ErCo3Si2 (space group C2/m) was studied in r²SCAN (remark: 4f moments left out), where its maximum local magnetic moment equals 1.25 μ_B, its saturation magnetisation μ_0M_s equals 0.00 T and its unsigned degree of spin polarisation at E_F equals 0.00 %. Within r²SCAN+rVV10, GdAs23Te12Se24 (space group Cm) (remark: the magnetic order is undecided) is found to have a maximum local magnetic moment of 7.01 μ_B, a saturation magnetisation μ_0M_s of 0.05 T and an energetic preference for ferromagnetism over the lowest-lying alternative ordering of 0.0 meV per magnetic atom. CdZn2MnN16H32Cl8 (space group P2/m) was studied in r²SCAN+rVV10 (remark: the magnetic order is undecided), where its maximum local magnetic moment equals 4.26 μ_B, its saturation magnetisation μ_0M_s equals 0.10 T and its energetic preference for ferromagnetism over the lowest-lying alternative ordering equals -1 meV per magnetic atom. Mn7VSi16O40 (space group P1) was studied in r²SCAN+U (remark: the magnetic order is undecided), where its maximum local magnetic moment equals 4.20 μ_B, its saturation magnetisation μ_0M_s equals 0.04 T and its energetic preference for ferromagnetism over the lowest-lying alternative ordering equals -2.7 meV per magnetic atom. Ca2Ti5O9 (space group Pmm2) was studied in r²SCAN+U, where its maximum local magnetic moment equals 0.69 μ_B, its saturation magnetisation μ_0M_s equals 0.00 T and its energetic preference for ferromagnetism over the lowest-lying alternative ordering equals -104 meV per magnetic atom. TiB3O6 (space group C2/m) was studied in r²SCAN, where its maximum local magnetic moment equals 0.43 μ_B and its saturation magnetisation μ_0M_s equals 0.00 T. Within r²SCAN, HfFe2Be3 (space group P6/mmm) is found to have a maximum local magnetic moment of 2.22 μ_B, a saturation magnetisation μ_0M_s of 0.00 T, an unsigned degree of spin polarisation at E_F of 0.00 % and an energetic preference for ferromagnetism over the lowest-lying alternative ordering of -30 meV per magnetic atom. CsNi20N4 (space group Cmmm) was studied in r²SCAN (remark: the magnetic order is undecided), where its maximum local magnetic moment equals 0.90 μ_B, its saturation magnetisation μ_0M_s equals 0.28 T, its unsigned degree of spin polarisation at E_F equals 23 % and its energetic preference for ferromagnetism over the lowest-lying alternative ordering equals 0.0 meV per magnetic atom.